First-principles data

wurtzite-structure GaN with 8.33% of its cation sites occupied by Fe, fully relaxed, one Ga$_{44}$Fe$_4$N$_{48}$ SQS, lowest unconstrained polarization switching pathway found for 48 f.u.
functional: HSE06 on r²SCAN+rVV10 geometries
remark: not checked against measurements
switching barrier: 110.9 meV per formula unit

polar orthorhombic (Pca21) Hf0.5Zr0.5O2 with Sr on 3.12% of the cation sites and compensating vacancies on 1.56% of the O sites, (111) film at 0% biaxial strain, one quasi-random Zr16Hf15SrO63 cell, uniform polarization reversal with oxygen crossing the cation planes, through Pbcm
functional: DFT-LDA
remark: not checked against measurements
switching barrier: 148.2 meV per formula unit
energy of the reversed state relative to the start, with the dopants left in place: 0.5 meV per formula unit
spontaneous polarization (half the charge switched along c): 65.1 μC/cm²

ZrO$_2$:(Zn,Mo) in the polar Pca2₁ phase, on 3.12% and 3.12% of cation sites respectively, stress-free, one Zr$_{30}$ZnMoO$_{64}$ SQS, homogeneous ferroelectric reversal along the tetragonal-mediated path
functional: r²SCAN+rVV10
remark: not checked against measurements
switching barrier: 25.2 meV per formula unit
energy of the reversed state relative to the start, with the dopants left in place: -1.5 meV per formula unit
spontaneous polarization (half the charge switched along c): 52.5 μC/cm²

(Ca, Ge)-codoped w-AlN with Ca on 25% and Ge on 25% of cation sites, zero stress, single Al$_{24}$Ca$_{12}$Ge$_{12}$N$_{48}$ SQS, homogeneous polarization switching via the nonpolar h-BN-like phase
functional: DFT-LDA
remark: not checked against measurements
switching barrier: 245.4 meV per formula unit
energy of the reversed state relative to the start, with the dopants left in place: 6.3 meV per formula unit
spontaneous polarization (half the charge switched along c): 120.2 μC/cm²

ZrO$_2$:(Sr,Ta) in the polar Pca2₁ phase, on 6.25% and 12.5% of cation sites respectively, fully relaxed, one Zr$_{26}$Ta$_4$Sr$_2$O$_{64}$ SQS, lowest unconstrained polarization switching pathway found for 32 f.u.
functional: r²SCAN+rVV10
remark: not checked against measurements; its saddle is one of uniform reversal
switching barrier: 15.9 meV per formula unit

polar orthorhombic (Pca21) ZrO2 with La on 6.25% of the cation sites and compensating vacancies on 1.56% of the O sites, (111) film at -2% biaxial strain, one quasi-random Zr30La2O63 cell, uniform polarization reversal with oxygen crossing the cation planes, through Pbcm
functional: HSE06 on r²SCAN+rVV10 geometries
remark: not checked against measurements
switching barrier: 144.6 meV per formula unit

polar orthorhombic (Pca21) HfO2 with Sc on 6.25% of the cation sites and compensating vacancies on 1.56% of the O sites, (111) film at -3% biaxial strain, one quasi-random Hf30Sc2O63 cell, uniform polarization reversal through the tetragonal structure
functional: DFT (PBEsol)
remark: not checked against measurements
switching barrier: 34.4 meV per formula unit
energy of the reversed state relative to the start, with the dopants left in place: 0.4 meV per formula unit
spontaneous polarization (half the charge switched along c): 54.8 μC/cm²

polar orthorhombic (Pca21) HfO$_2$ with Gd on 6.25% of the cation sites and compensating vacancies on 1.56% of the O sites, (111) film biaxially strained by +1%, one Hf$_{30}$Gd$_2$O$_{63}$ SQS, P reversal in 32 f.u., lowest path found, path unconstrained
functional: HSE06 on r²SCAN+rVV10 geometries
remark: not checked against measurements; the saddle is unconfirmed
switching barrier: 37.0 meV per formula unit

(Be, Hf)-codoped w-GaN with Be on 25% and Hf on 25% of cation sites, zero stress, single Ga$_{24}$Be$_{12}$Hf$_{12}$N$_{48}$ SQS, homogeneous polarization switching via the nonpolar h-BN-like phase
functional: DFT-LDA
remark: not checked against measurements
switching barrier: 211.7 meV per formula unit
energy of the reversed state relative to the start, with the dopants left in place: 14.5 meV per formula unit
spontaneous polarization (half the charge switched along c): 110.0 μC/cm²

polar Pca2₁ ZrO$_2$ with anion-site N at 3.12% and charge-compensating O vacancies at 1.56% of the O sites, (001) film, -2% biaxial strain, Zr$_{32}$O$_{61}$N$_2$ supercell, uniform switching with polar and spacer layers exchanging roles
functional: HSE06 on r²SCAN+rVV10 geometries
remark: not checked against measurements
switching barrier: 54.0 meV per formula unit

(Mg, Ti)-codoped w-GaN with Mg on 8.33% and Ti on 8.33% of cation sites, (0001) film biaxially strained by -2%, one Ga$_{40}$Mg$_4$Ti$_4$N$_{48}$ SQS, P reversal in 48 f.u., lowest path found, path unconstrained
functional: DFT-LDA
remark: not checked against measurements
switching barrier: 113.9 meV per formula unit

polar orthorhombic (Pca21) HfO$_2$ with Be on 3.12% of the cation sites and compensating vacancies on 1.56% of the O sites, (001) thin film, in-plane biaxial strain -2%, one Hf$_{31}$BeO$_{63}$ quasirandom supercell, homogeneous ferroelectric switching with the path passing through the tetragonal polymorph
functional: DFT-LDA
remark: not checked against measurements; the tetragonal structure is distorted
switching barrier: 55.8 meV per formula unit
energy of the reversed state relative to the start, with the dopants left in place: 3.4 meV per formula unit
spontaneous polarization (half the charge switched along c): 57.6 μC/cm²